formula  space group  method  bulk modulus [GPa]
SrAgIBr5  P1  GGA-PBEsol  10
Zn6GeO8  Fm-3m  MACE-MPA-0 (machine-learned potential)  150
RhCo3Pt2  P2/m  PET-OMat-S (machine-learned potential)  106
Zr3ScAg4Ga4  C2/m  GGA-PBEsol  113
WNbS2Se2  P-6m2  HSE06+D3(BJ)  69
PtRhAl2  I-4m2  GGA-PBEsol  198
LiZnH3  R-3c  HSE  27
MgYPdAg  F-43m  GGA-PBEsol  86
La3YAl8  P3m1  GGA-PBEsol  73
K2SrOsO6  Fm-3m  GGA-PBEsol  81
YRuIn5  P4/mmm  PET-MAD-S 1.6 (machine-learned potential)  71
SrZnInAl2  Imm2  GGA-PBEsol  56
ScPt2Pb  Fm-3m  HSE  133
Ca3ZnAg2  P4/mmm  HSE  33
HfIn2Sn  I-4m2  GGA-PBEsol  85
RuPb2  I4/mcm  SevenNet-l3i5 (machine-learned potential)  84